CCH₂CH₂CCCHCHC* dissociation into CCH₂CH₂C* and CCHCHC* on Ru(0001) by rev-vdW-DF2 => C–C distance at the transition state (breaking bond) 2.22 angstrom, ν‡ (magnitude of the imaginary frequency, fixed slab) 132 cm^-1, net charge on the adsorbate at the saddle point (Bader partitioning) -1.62 e, zero-point energy correction to the forward activation energy -0.07 eV